Computed values

Q: What does r²SCAN give for an antimony substitutional on aluminum in sapphire (Al2O3) (charge -2) (remark: such values missed their lab check, which had only other elements)?
A: The initial-state Al 2p core-level binding energy shift relative to the pristine crystal for an atom 2.7 Å from the defect center is -0.45 eV, the mean Al 2p BE shift vs. defect-free bulk in the initial-state approximation (3 atoms 3.0 Å from the defect centre, lower-valued of 2 groups at this distance) is -0.71 eV, the aluminum 2p initial-state chemical shift in binding energy, referenced to the perfect lattice and averaged over the 2 atoms in the higher-valued of 2 distinct sets lying 3.0 Å from the centre of the defect is -0.58 eV and the initial-state Al 2p core-level binding energy shift relative to the pristine crystal for an atom 3.2 Å from the defect center is -1.18 eV.